At the r²SCAN level, MnCo3Ni (R3m) shows a total magnetic moment per atom of 1.78 μ_B/atom.
According to LAK, Co4Pd3Ni (Amm2) (under biaxial strain of -3% in the (001) plane) has a total magnetic moment per atom of 1.18 μ_B/atom.
According to GGA-PBE, FeI3O9 (P63) (under uniaxial strain of +0.8% in the [0001] direction) (remark: not the ground state; doubtful) has a total magnetic moment per atom of 0.38 μ_B/atom.
At the GGA-PBE level, bcc iron (under uniaxial strain of +2.4% in the [001] direction) shows a total magnetic moment per atom of 2.10 μ_B/atom. Measurements on unstrained Fe (Im-3m) find a saturation moment per atom of 2.2 μB (bulk).
At the PBE+U level, NaVSi2O6 (C2/c) shows a total magnetic moment per atom of 0.00 μ_B/atom.
At the GGA-PBEsol level, TiTa3Co8 (P-4m2) shows a total magnetic moment per atom of 0.19 μ_B/atom.
According to DFT-LDA, NiAs-type chromium monotelluride has a total magnetic moment per atom of 1.88 μ_B/atom. When it is measured, the saturation moment per atom is 1.2 μB.
At the BLYP level, FeRhGe (P-62m) ([11-20], [1-100] shear strain component = +6.75%) shows a total magnetic moment per atom of 0.92 μ_B/atom.
According to PBE+U, CsRb3MnO4 (P-1) has a total magnetic moment per atom of 0.33 μ_B/atom.
At the r²SCAN level, Hf2TiVO8 (Cm) (-1.5% uniaxial strain along [001]) shows a total magnetic moment per atom of 0.08 μ_B/atom.
At the GGA-PBEsol level, manganese nickel nitride (Pm-3m) (under uniaxial strain of -0.75% in the [001] direction) shows a total magnetic moment per atom of 1.41 μ_B/atom.
At the r²SCAN level, MnFeNi2 (P4/mmm) (under biaxial strain of -3% in the (001) plane) shows a total magnetic moment per atom of 0.00 μ_B/atom.